DFT results

1. rhombohedral CaZnCdSeO6 (R3, rhombohedral): r2SCAN (remark: doubtful: the cells may differ in a second way, such as a distortion that only some of them made, so their differences needn't come from the stated change) volume 11.6 Å³/atom
2. monoclinic IrSnTe4 (C2/m, monoclinic): HISS theoretical band gap 0.00 eV